First-principles data

According to PBEsol, Be7MgC4 (P-43m, cubic) has an enthalpy of formation of -0.03 eV atom⁻¹. According to r2SCAN, Mo2P3 (C2/m, monoclinic) has an enthalpy of formation of -0.54 eV atom⁻¹. At the PBEsol level, Bi5Sn2Sr4 (P2/m, monoclinic) shows an enthalpy of formation of -0.63 eV atom⁻¹. According to r2SCAN, Pb3BaSe3S (I4/mmm, tetragonal) has an enthalpy of formation of -1.07 eV atom⁻¹. According to optPBE-vdW, InCsBr2 (C2/c, monoclinic) has an enthalpy of formation of -1.51 eV atom⁻¹. At the HSE06 level, Ga5InPt2Zr8 (I4/mmm, tetragonal) shows an enthalpy of formation of -0.67 eV atom⁻¹. According to MACE-MPA-0 (machine-learned potential), Zr2NiP2 (P63/mmc) has an enthalpy of formation of -1.30 eV atom⁻¹. In the lab, SrN6 (Fddd) shows a formation enthalpy of 0.013 eV/atom (298 K). According to r2SCAN, SrN6 (Fddd) has an enthalpy of formation of -0.23 eV atom⁻¹. At the PBEsol+D3(BJ) level, AgBC4N4 (P-43m, cubic) (remark: doubtful: it includes the strain energy of another functional's geometry) shows an enthalpy of formation of 0.42 eV atom⁻¹. At the PBEsol level, MnSr2O3F (P4/nmm, tetragonal) (remark: not the ground state) shows an enthalpy of formation of -2.73 eV atom⁻¹. According to MACE-MPA-0 (machine-learned potential), W6V2CN7 (P3m1, trigonal) has an enthalpy of formation of -0.39 eV atom⁻¹. According to r2SCAN, SrCa3Sc2Ag8Ge6 (Fmm2) has an enthalpy of formation of -0.34 eV atom⁻¹. According to LDA, Sr5N2S2 (C2/m) (remark: doubtful: it includes the strain energy of another functional's geometry) has an enthalpy of formation of -1.43 eV atom⁻¹. At the r2SCAN level, Hf4SbAs2P (P-6m2, hexagonal) shows an enthalpy of formation of -1.07 eV atom⁻¹. According to HSE06, SrAu2Ga2Sn (P-3m1) (remark: doubtful: it includes the strain energy of another functional's geometry) has an enthalpy of formation of -0.40 eV atom⁻¹. At the PBEsol level, NiNb2 (I4/mcm, tetragonal) shows an enthalpy of formation of -0.18 eV atom⁻¹. At the PBEsol level, NiRu2IrLa2 (C2/m, monoclinic) shows an enthalpy of formation of -0.34 eV atom⁻¹. At the PET-OMat-S (machine-learned potential) level, In2CuAgTe4 (I-42m, tetragonal) shows an enthalpy of formation of -0.29 eV atom⁻¹. At the r2SCAN level, Au4PtSc5 (P4/mmm, tetragonal) shows an enthalpy of formation of -0.96 eV atom⁻¹. At the PBEsol level, Ge5Se3S3 (Cm, monoclinic) shows an enthalpy of formation of -0.26 eV atom⁻¹. At the PET-OMat-S (machine-learned potential) level, NiPt2CoFe2 (P4mm, tetragonal) shows an enthalpy of formation of -0.11 eV atom⁻¹. According to BEEF-vdW, AuLuSi (P-6m2, hexagonal) (remark: doubtful: it includes the strain energy of another functional's geometry) has an enthalpy of formation of -0.64 eV atom⁻¹. According to rMS-RPBEl, La2Pt3PdSn2 (P3m1) (remark: doubtful: it includes the strain energy of another functional's geometry) has an enthalpy of formation of -0.96 eV atom⁻¹. According to PET-MAD-S 1.6 (machine-learned potential), RbSbTe2 (R3m, rhombohedral) has an enthalpy of formation of -0.62 eV atom⁻¹. At the mBEEF level, Ga2IrV3Zr2 (Imm2, orthorhombic) (remark: doubtful: it includes the strain energy of another functional's geometry) shows an enthalpy of formation of -0.27 eV atom⁻¹. According to PBEsol, Ti2ZrAl4O12 (R-3, rhombohedral) has an enthalpy of formation of -3.10 eV atom⁻¹. At the PBEsol level, Zn2HgCd2Se5 (R3m, rhombohedral) shows an enthalpy of formation of -0.51 eV atom⁻¹. At the SOGGA11 level, Al12RhIr3 (Imm2, orthorhombic) shows an enthalpy of formation of -0.77 eV atom⁻¹. At the HSE06 level, Sn6Ru4Ce (I-42m, tetragonal) (remark: doubtful: it includes the strain energy of another functional's geometry) shows an enthalpy of formation of -0.46 eV atom⁻¹. At the PET-MAD-S 1.6 (machine-learned potential) level, Ba3Pd2Ga2 (Immm) shows an enthalpy of formation of -0.62 eV atom⁻¹. At the r2SCAN level, Ni3Co (P63/mmc) shows an enthalpy of formation of 0.02 eV atom⁻¹. At the HSE06 level, ZnSnBi2 (I-42d) (remark: doubtful: it includes the strain energy of another functional's geometry) shows an enthalpy of formation of 0.03 eV atom⁻¹.